Computed values

HSE06 hybrid DFT run on a C dangling bond (backed by three Si) near the interface of SiO2 on the polar faces of 4H-SiC (model 3), 1.0 Å into the 4H-SiC from interface 2, the C face, (000-1), of 4H-SiC against SiO2 (remark: one site in one model; this method failed its lab check) finished: vertical transition level for charge 0 to -1 above the VBM of 4H-SiC = 2.50 eV, reorganisation energy released in charge state -1 after vertical charge transition from 0 = 0.61 eV, vertical transition level for charge -1 to 0 above the VBM of 4H-SiC = 1.26 eV, reorganisation energy released in charge state 0 after vertical charge transition from -1 = 0.62 eV, configuration coordinate displacement ΔQ for the 0/-1 transition = 1.4 amu^½ Å